Simulation summary

1. fluorinated cubic bixbyite In₂O₃(111), with 3.4 bridging F per nm², after replacing 1.7 O per nm² by 2 F each, periodic surface cell, 1.78 nm² in area: r2SCAN+rVV10 (remark: from a provisional projection) average ICOHP of the F-In bonds for added F coordinated to 2 In -3.07 eV, ⟨ICOBI⟩(F–In), added F, CN_In = 2 0.31